Computed values

Within harmonic transition-state theory on RPBE//rev-vdW-DF2, the reaction Rh(C2H4)2(acac)* → Rh(CH3C(O)CHC(CH2)O)(C2H4)2* + H* on Rh(211) precovered with 11.2 B per nm² (1.78 nm² cell, acac: acetylacetonate) (remark: may be too fast, as any rise to the separated fragments isn't counted) is found to have a log10 of the forward rate constant in s⁻¹ at 200 °C of 5.6, a log10 of the forward rate constant in s⁻¹ at 300 °C of 6.9, a log10 of the forward rate constant in s⁻¹ at 400 °C of 7.8 and a base-10 logarithm of the reactive sticking coefficient at 300 °C of -14.5.